## transition state of the gas-phase reaction CoCp(CO)2 + Si(OCH3)(OSiH3)3 → Co(CH3O)(CO)2 + Si(OSiH3)3(cyclo[CHCHCHCHCH]), singlet path, step 1 of 2; second reactant: a molecular model of a methoxy group; surface modeled: silica
ωB97X-D3(BJ) results
r_Si–C (bond formed during the reaction): 2.10 angstrom
Mayer bond order of the Si–C bond formed in the reaction: 0.69